crystal & space group & system & method & remark & highest zone-center phonon [cm⁻¹] \\
\hline
Ca1 O6 Se1 Sn1 & P312, No. 149 & - & SevenNet-l3i5 (machine-learned potential) & without LO-TO splitting & 642 \\
cobalt ruthenium silicide (Co2RuSi2) & I4/mmm, No. 139 & (001) biaxial strain, ε = +1% & DFT-PBEsol & without LO-TO splitting & 533 \\